DFT results

TaO2F (space group No. 123) was studied in r2SCAN+rVV10, where its magnetic moment per atom equals 0.00 μB per atom.
Within HSE06+D3, TaOBr2 (space group C2/m) is found to have a calculated bandgap of 1.81 eV.
Ge: germanium with 4 O and 1 Sn added, and 1 Ge removed, structure 1e56e3 was studied in PBEsol, where its E − E_start equals -0.50 eV.
ZrCl (space group No. 164) was studied in optB86b-vdW, where its magnetic moment per atom equals 0.00 μB per atom.
Within r2SCAN+rVV10, Y4ON3 (space group No. 221) is found to have a density ρ of 6.01 g cm⁻³, a cohesive energy of the solid of 6.70 eV/atom and a density of states at the Fermi level of 0.153 per eV per atom.
Within r2SCAN, BiMgSbO6 (space group No. 102) is found to have a mean atomic volume of 12.0 Å³/atom.
Within r2SCAN, K2PO4 (space group No. 12) is found to have a magnetic moment per atom of 0.00 μB per atom.
Within HSE (33% exact exchange) with charged-cell correction, a crystal of ZnO with lithium doping of 10^15 per cm³, thermally annealed at 850 °C following 850 °C growth at anion share 0.9 under hydrogen at 10^0 bar (remark: hydrogen from H2 or its compound with the anion, whichever gives it the lower chemical potential) is found to have an acceptor transition level relative to the VBM of 0.499 eV.